Calculated properties

| formula | case | functional | Al-F internuclear distance for the bond formed in going from reactants to products [Å] | Al-F Mayer bond order (bond formed by the reaction) |
|---|---|---|---|---|
| gas-phase ligand-exchange intermediate (reactants Zr(CH$_{3}$)F$_{3}$ + Al(CH$_{3}$)$_{3}$, products Zr(CH$_{3}$)$_{2}$F$_{2}$ + Al(CH$_{3}$)$_{2}$F) | singlet state, off-pathway, with both old and new bonds present | ωB97X-D3(BJ) | 1.80 | 0.66 |
| exit-channel complex of the gas-phase Mo(CH$_{3}$)F$_{5}$ + Al(CH$_{3}$)$_{3}$ → Mo(CH$_{3}$)$_{2}$F$_{4}$ + Al(CH$_{3}$)$_{2}$F ligand exchange | multiplicity: singlet | ωB97X-D3(BJ) | 1.81 | 0.55 |
| TS for the homogeneous vapor-phase exchange of ligands that converts ReF$_{6}$ and Al(CH$_{3}$)$_{2}$Cl into ReClF$_{5}$ and Al(CH$_{3}$)$_{2}$F | S = 1/2 pathway, step 1/2 | ωB97X-D3(BJ) | 1.97 | 0.35 |
| the reactant complex of the gas-phase ligand exchange HfH3F + AlH3 → HfH4 + AlH2F | singlet | ωB97X-D3(BJ) | 4.01 | 0.00 |
| exit-channel complex of the gas-phase TaHF$_{4}$ + AlH$_{3}$ → TaH$_{2}$F$_{3}$ + AlH$_{2}$F ligand exchange | multiplicity: singlet | ωB97X-D3(BJ) | 1.65 | 1.09 |